lanthanum scandium tantalum oxide LaScTa2O8 (Cm) / DFT-PBEsol / heat of formation -3.18 eV per atom
TiHfSiGeO8 (I-4m2) / DFT-PBE (remark: doubtful) / electron effective mass m* 4.41 m₀